{"formula": "(001) InTaO₄ surface", "sg": "C2/m, no. 12", "case": "t_film = 13.2 Å", "xc": "HSE06", "electron affinity [eV]": 5.45}
{"formula": "Pt₂S₃Se", "sg": "P2₁/m, no. 11", "case": "2D sheet, number of layers: 1", "xc": "HSE06+D3", "electron affinity [eV]": 4.28}
{"formula": "(101) Cs₂IrCl₄Br₂ surface", "sg": "I4/mmm, no. 139", "case": "t_film = 11.9 Å", "xc": "r²SCAN", "electron affinity [eV]": 5.63}
{"formula": "(11-20) KTlCl₂ surface", "sg": "R3m, no. 160", "case": "t_film = 8.7 Å", "xc": "HSE06", "electron affinity [eV]": 1.41}
{"formula": "(100) SrTeF₆ surface", "sg": "C2/m, no. 12", "case": "t_film = 8.9 Å", "xc": "r²SCAN", "electron affinity [eV]": 2.19}
{"formula": "In2MnNiO6", "sg": "P21/c", "case": "(010) surface, 5.3 Å film", "xc": "r2SCAN+rVV10", "electron affinity [eV]": 4.96}
{"formula": "TeAsI", "sg": "P2₁/m, no. 11", "case": "2D sheet, number of layers: 1", "xc": "HISS+SOC", "electron affinity [eV]": 4.31}
{"formula": "(110) Pb₄Se₃Te surface", "sg": "P4/mmm, no. 123", "case": "t_film = 9.3 Å", "xc": "r²SCAN", "electron affinity [eV]": 3.72}
{"formula": "BaZrN₂", "case": "thin (100)-oriented layer, t ≈ 10 Å, outermost Ba atoms replaced with Ca", "xc": "HSE06", "electron affinity [eV]": 1.51}
{"formula": "(110) CsIF surface", "sg": "I4/mmm, no. 139", "case": "t_film = 9.3 Å", "xc": "HSE06", "electron affinity [eV]": 2.60}
{"formula": "(110) In₃Se₂S₂ surface", "sg": "C2/m, no. 12", "case": "t_film = 14.8 Å", "xc": "GGA-PBEsol", "electron affinity [eV]": 4.99}
{"formula": "Pb3Se2Te", "sg": "P2/m", "case": "(110) surface, 3.8 Å film", "xc": "LDA", "electron affinity [eV]": 4.03}
{"formula": "ZnRhF6", "sg": "R-3", "case": "(10-10) surface, 7.2 Å film", "xc": "r²SCAN", "electron affinity [eV]": 7.94}
{"formula": "(010) CaZnTeO₅ surface", "sg": "C2/c, no. 15", "case": "t_film = 9.2 Å", "xc": "r²SCAN", "electron affinity [eV]": 4.12}
{"formula": "Li2PtF6", "sg": "P42/mnm", "case": "(100) surface, 4.6 Å film", "xc": "r²SCAN", "electron affinity [eV]": 7.08}
{"formula": "(11-20) Ga₄NP₃ surface", "sg": "P3m1, no. 156", "case": "t_film = 9.2 Å", "xc": "r²SCAN", "electron affinity [eV]": 4.14}